## SiCl₂N(C(CH₃)(NCH(CH₃)₂))(CH(CH₃)₂)* → iPr-amd* + SiCl₂* on the Si-terminated CoSi₂(111) surface, iPr-amd: N,N'-diisopropylacetamidinate
rev-vdW-DF2 results
breaking N-Si bond distance at the TS: 2.51 angstrom
magnitude of the imaginary vibrational wavenumber at the saddle point, slab kept rigid: 110 cm⁻¹
net QTAIM charge on the adsorbate in the transition state: -0.53 e
ZPVE correction to the forward barrier height: -0.03 eV

## amorphous indium gallium zinc oxide with an atomic ratio of In:Ga:Zn = 2:2:1, O atom (bonded to 1 In and 2 Ga; 3.84 Å from the defect) at interstitial H (charge -1; as H on metal; nearest metals In at 1.7 Å, Ga at 2.5 Å, Ga at 2.6 Å, Zn at 3.2 Å and Ga at 3.3 Å)
HSE06 on r2SCAN geometries results
remark: such values missed their lab check; a learned potential made the glass; usually not the lowest form at this charge; includes a lasting rearrangement of the glass
nuclear quadrupole coupling constant C_Q of ¹⁷O: 5.63 MHz

## amorphous indium gallium zinc oxide with an atomic ratio of In:Ga:Zn = 4:2:3, Ga atom (bonded to 5 O; to 4 O without the defect; 3.50 Å from the defect) at an O vacancy (charge +2; the missing O was bonded to 4 In; nearest metals In at 2.3 Å, In at 2.3 Å, In at 2.6 Å, In at 2.6 Å and In at 3.3 Å)
DFT-r2SCAN results
remark: not checked against measurements; a learned potential made the glass; without the cell's charged background, about 0.2 eV higher per unit of positive charge; with the core hole its sign may differ
Ga 1s XPS binding energy shift (initial-state approximation) referenced to the mean of all Ga sites in the defect-free film: 0.20 eV
Ga 1s binding energy shift without final-state effects, relative to the same atom in the absence of the defect: 0.15 eV

## gas-phase dissociation In(iPr)2 → In(iPr) + iPr
ωB97M-V//ωB97X-D3(BJ) results
remark: not checked against measurements
0 K bond dissociation energy: 0.77 eV

## Al-terminated Al₃Ta(110) with an adlayer of NH₃, 1.4 nm² cell
harmonic free energies on optB88-vdW//rev-vdW-DF2 results
remark: not checked against measurements; rough, and ignores reactions
coverage in equilibrium with 10 Pa of NH₃ at 200 °C: 0.0 per nm²
coverage in equilibrium with 10 Pa of NH₃ at 300 °C: 0.0 per nm²
coverage in equilibrium with 10 Pa of NH₃ at 400 °C: 0.0 per nm²

## low-density a-InGaZnO₄ (ρ = 5.24 g/cm³), O atom (bonded to 2 In, 1 Ga and 1 Zn; 3.97 Å from the defect) at interstitial H (charge +1; as a hydroxyl; nearest metals Zn at 2.5 Å, Zn at 2.6 Å, Zn at 2.6 Å, In at 2.7 Å and In at 3.2 Å)
HSE06 on r2SCAN geometries results
remark: such values missed their lab check; a learned potential made the glass; includes a lasting rearrangement of the glass
nuclear quadrupole coupling constant C_Q of ¹⁷O: 3.83 MHz

## a-Si₃N₄ with an areal density of 4.3 per nm² for NH₂ and 4.3 per nm² for NH, reaction N-H* + Ru(EtCp)(dmpd) → N-Ru(EtCp)* + Hdmpd (Ru(EtCp)(dmpd) = (2,4-dimethylpentadienyl)(ethylcyclopentadienyl)ruthenium), 1.16 nm² cell
r2SCAN+rVV10 results
remark: its edge-sharing tetrahedra may be unusually reactive; one patch of a glass that a learned potential made; the slab has a lower form
Ru-N distance of the bond formed in the reaction, in the product geometry: 1.94 angstrom

## aluminum antimonide (AlSb), Ni in an interstitial position
r2SCAN+rVV10 with HSE06 band edges results
remark: a lower state may be missing
ZPL energy for hole capture by the -2 charge state: 1.37 eV
structural relaxation energy after a defect of charge -2 captures a hole: 0.17 eV
⟨ħω⟩ (h⁺ capture, initial q = -2): 33 meV
Huang–Rhys factor S (lower bound, hole capture, q = -2): 5.2
classical barrier for nonradiative hole capture in charge state -2: 2.14 eV
PL band width W(300 K) for hole capture by the -2 state: 0.23 eV

## amorphous indium gallium zinc oxide with an atomic ratio of In:Ga:Zn = 4:1:1, O atom (bonded to 2 In, 1 Ga and 1 Zn at 1.95 to 2.22 Å), defect-free, quenched sample 4
r2SCAN with semicore states results
remark: such values missed their lab check; a learned potential made the glass; the sign means little, as η is near 1
nuclear quadrupole coupling constant C_Q of ¹⁷O: 1.46 MHz

## gas-phase reaction ZnClBr → ZnBr + Cl
a collision-limit estimate on CCSD(T)//PBE0-D3(BJ) results
remark: not checked against measurements
upper-bound log10 k(p→∞) at 200 °C, with k in s⁻¹: -30.6
upper-bound log10 k(p→∞) at 300 °C, with k in s⁻¹: -22.4
upper-bound log10 k(p→∞) at 400 °C, with k in s⁻¹: -16.6

## gaseous CoCl2(NCMe), name: (acetonitrile)dichlorocobalt
ωB97M-V//ωB97X-D3(BJ) results
lowest-energy spin multiplicity: 4

## pair of neutral Li and Pb atoms in vacuum, lowest electronic state found, classical scattering by the repulsive part of the potential, by centre-of-mass energy
scalar-relativistic Hartree-Fock results
remark: not checked against measurements
MTCS at 100 eV: 2.50 Å²
MTCS at 300 eV: 1.32 Å²
MTCS at 1000 eV: 0.575 Å²
MTCS at 3000 eV: 0.241 Å²

## LuRuGe [Pnma], r2SCAN structure, axes b < a < c
HSE06 + Boltzmann transport with a constant mean free path results
remark: the same calculation in r2SCAN missed its lab check; so anisotropic that a polycrystal's value can lie far from the mean
low-field Hall coefficient R0 for H ∥ a at T = 295 K: 3.81 ×10⁻¹⁰ m³/C
normal Hall coefficient at 295 K (low field along b, negative for n-type conduction): 8.90 ×10⁻¹⁰ m³/C
normal Hall coefficient at 295 K in a weak magnetic field parallel to c (negative for n-type conduction): 4.64 ×10⁻¹⁰ m³/C
ordinary ⟨RH⟩ (295 K, B → 0, orientation average): 5.78 ×10⁻¹⁰ m³/C

## P substituting for Ni at the NiAl(110)/Si-terminated 3C-SiC(111) coincidence interface, one solute atom per 1.16 nm², matched at 10:14 surface cells, rotated by 10.9°, SiC strained by 1.4% and -0.6%
DFT-PBEsol results
remark: the same calculation in r2SCAN missed its lab check; an idealized interface, with no sites tried inside the SiC; includes a transfer of charge that parted faces wouldn't have
Rice-Wang change in work of separation per solute atom, solute on the SiC fracture surface (negative if embrittling): -1.91 eV

## amorphous indium gallium zinc oxide with an atomic ratio of In:Ga:Zn = 1:1:2, Zn atom (bonded to 4 O; 2.38 Å from the defect) at interstitial H (charge -1; as a hydroxyl; nearest metals Ga at 2.3 Å, Zn at 2.4 Å, Zn at 2.5 Å, Zn at 2.5 Å and In at 3.1 Å)
DFT-r2SCAN results
remark: not checked against measurements; a learned potential made the glass; it may ionize in a larger cell; metals trap two of the electrons, and in HSE06 such forms are almost never as stable as charge +1; without the cell's charged background, about 0.2 eV higher per unit of positive charge; with the core hole its sign may differ
Zn 1s XPS binding energy shift (initial-state approximation) referenced to the mean of all Zn sites in the defect-free film: 0.21 eV
Zn 1s binding energy shift without final-state effects, relative to the same atom in the absence of the defect: 0.36 eV

## the reaction NH3* + O* → NH2* + OH* on Al/Ir-terminated IrAl(110)
harmonic transition-state theory on RPBE//rev-vdW-DF2 results
remark: the saddle has no imaginary mode on a rigid slab
log10 of the forward rate constant in site⁻¹ s⁻¹ at 200 °C and unit coverages: 2.9
log10 of the forward rate constant in site⁻¹ s⁻¹ at 300 °C and unit coverages: 4.5
log10 of the forward rate constant in site⁻¹ s⁻¹ at 400 °C and unit coverages: 5.6
common logarithm of the rate constant of the back reaction in s⁻¹ per site, at 300 °C and unit coverages: 7.8